Computed values

α-quartz SiO2 (space group P3221), Pd on Si's site, net spin 1 μB at charge -1 and 0 μB at charge -2, in a metastable form at charge -1
functional: r2SCAN
remark: a lower state was found
ΔQ (-1/-2): 3.81 amu^½ Å
max. atomic displacement, -1/-2: 0.37 Å

wurtzite GaN (space group P63mc, No. 186), point defect Os_Ga, M_tot = 1 μ_B at q = +2, M_tot = 0 μ_B at q = +1
functional: DD-r2SCAN
ΔQ (+2/+1): 1.36 amu^½ Å
max. atomic displacement, +2/+1: 0.07 Å

HfZrO4 (space group Pc), Pt on Hf's site, net spin 0 μB at charge -2 and 1 μB at charge -3, in a metastable form at charge -2
functional: r2SCAN
remark: it has rearranged away from the named sites; one charge is never the lowest (negative U)
ΔQ (-2/-3): 4.06 amu^½ Å
max. atomic displacement, -2/-3: 0.55 Å

m-HfO2, point defect Fe_Hf, M_tot = 6 μ_B at q = +2, M_tot = 5 μ_B at q = +1
functional: HISS
remark: the same atoms are lower as another defect; the spin is unsure
ΔQ (+2/+1): 3.26 amu^½ Å
max. atomic displacement, +2/+1: 0.14 Å

diamond cubic Si, point defect H_i, M_tot = 0 μ_B at q = +1, M_tot = 1 μ_B at q = 0
functional: r2SCAN
remark: one charge is never the lowest (negative U)
ΔQ (+1/0): 0.49 amu^½ Å
max. atomic displacement, +1/0: 0.04 Å

cubic diamond (C), point defect Hf_C, M_tot = 0 μ_B at q = 0, M_tot = 1 μ_B at q = -1
functional: HISS
ΔQ (0/-1): 5.76 amu^½ Å
max. atomic displacement, 0/-1: 0.40 Å

4H-SiC, point defect Va_C, k configuration on the C sublattice, M(q = -1) = 1 μ_B, M(q = -2) = 0 μ_B
functional: r2SCAN
remark: one charge is never the lowest (negative U); this level is far from its measurements
ΔQ (-1/-2): 2.31 amu^½ Å
max. atomic displacement, -1/-2: 0.34 Å

β-Si3N4 (space group P63/m, No. 176), point defect Ir_i, M_tot = 1 μ_B at q = 0, M_tot = 0 μ_B at q = -1
functional: HISS
ΔQ (0/-1): 5.60 amu^½ Å
max. atomic displacement, 0/-1: 0.35 Å

InGaZnO4 (space group P2/m, No. 10), point defect Se_O, cation-ordered structure, O site coordinated by 1 Ga + 3 In, average distance 2.15 Å, total magnetic moment 1 μB for q = +1 and 0 μB for q = 0, metastable configuration for q = +1
functional: HISS
remark: one charge is never the lowest (negative U)
ΔQ (+1/0): 3.00 amu^½ Å
max. atomic displacement, +1/0: 0.23 Å

monoclinic Ga2O3, point defect Mn_Ga, Ga site, CN = 6 (O), d_avg = 2.00 Å, M = 3 μB (q = +1), 4 μB (q = 0)
functional: HSE06
ΔQ (+1/0): 2.08 amu^½ Å
max. atomic displacement, +1/0: 0.24 Å